Calculated properties

Sr₂Cu₆Ge₂P₃ (space group I4/mmm)
functional: r²SCAN
reflectivity for light of wavelength 450 nm: 38 %
reflectivity for light of wavelength 550 nm: 38 %
reflectivity for light of wavelength 633 nm: 36 %
reflectivity for light of wavelength 650 nm: 36 %